## ordered Sn₀.₁₂₅Si₀.₃₇₅Ge₀.₅ (Amm2, No. 38), +2.4% uniaxial strain along [010]
DFT-PBEsol results
cell volume per atom: 23.3 Å3/atom